Computed values

P6/mmm SrAg5(11-21) on Im-3m Nb(110) by r²SCAN+rVV10 -> ideal work of separation 2.52 J m-2, shortest distance across the interface 2.72 Å, Φ(film) − Φ(substrate) -0.97 eV
Si(110)/SnO$_{2}$(110) by r²SCAN+rVV10 -> ideal work of separation 2.59 J m-2, shortest distance across the interface 1.69 Å, interfacial dipole -0.71 eV
Nb(110) coating on Y$_{2}$O$_{3}$(110) by r²SCAN+rVV10 (remark: this method failed a lab check: a work of adhesion's change between two substrates) -> ideal work of separation 1.59 J m-2, work of adhesion (capped at twice the metal surface energy) 1.59 J m-2, Young contact angle θ$_{Y}$ 111 °
TaN(11$\bar{2}$0) (P$\bar{6}$m2)/AlF$_{3}$(01$\bar{1}$2) by r²SCAN+rVV10 (remark: this method failed a lab check: work of separation) -> ideal work of separation 1.07 J m-2
AgInS$_{2}$(101)/Mg$_{2}$Si(110) by r²SCAN+rVV10 -> ideal work of separation 1.25 J m-2, shortest distance across the interface 2.48 Å, interfacial dipole 0.88 eV
YScO$_{3}$(110)/SrCu$_{2}$O$_{2}$(100) by r²SCAN+rVV10 -> ideal work of separation 1.57 J m-2, shortest distance across the interface 1.88 Å, interfacial dipole -0.60 eV
TaRu(101)/Cr$_{2}$AlC(10$\bar{1}$0) by r²SCAN+rVV10 -> ideal work of separation 3.26 J m-2, shortest distance across the interface 2.10 Å, Φ(film) − Φ(substrate) 0.17 eV
Pm-3m NbIr3(100) on I-4 Cu2ZnGeTe4(001) by r²SCAN+rVV10 (remark: this method failed a lab check: work of separation) -> ideal work of separation 2.99 J m-2
Mo$_{3}$Ga(100)/Ti$_{2}$Se(100) by r²SCAN+rVV10 -> ideal work of separation 3.40 J m-2, shortest distance across the interface 2.38 Å, Φ(film) − Φ(substrate) 0.12 eV
Ru$_{5}$Si$_{3}$(010)/YTaO$_{4}$(001) by r²SCAN+rVV10 (remark: this method failed a lab check: work of separation) -> ideal work of separation 1.21 J m-2
Ag(001) on LiTaO3(10−10) (lithium niobate structure) by r²SCAN+rVV10 (remark: this method failed a lab check: a work of adhesion's change between two substrates) -> ideal work of separation 0.67 J m-2, work of adhesion (capped at twice the metal surface energy) 0.67 J m-2, Young contact angle θ$_{Y}$ 119 °
MoO$_{3}$(100)/cubic GaN(110) by r²SCAN+rVV10 -> ideal work of separation 0.33 J m-2, shortest distance across the interface 2.07 Å, interfacial dipole 0.56 eV